DFT results

1. underdense amorphous InGaZnO4 of density 4.75 g/cm³, Ga atom (neighbours O at 1.82, 1.82 and 1.88 Å; nearest metal In at 3.14 Å; 1.74 Å from the defect) with the most spin in its sphere at an O vacancy (charge +1; the missing O was bonded to 2 In and 1 Ga; nearest metals Ga at 1.7 Å, In at 2.3 Å, In at 2.3 Å, Ga at 3.3 Å and Zn at 3.3 Å): LAK on r2SCAN geometries (remark: a learned potential made the glass; this form is never the stable one in HSE06) spin-up minus spin-down s-electron count in the atomic PAW sphere 0.104 electrons, p spin population ρp inside the atom's PAW sphere 0.085 electrons, d spin density integrated over the atom's PAW sphere 0.004 electrons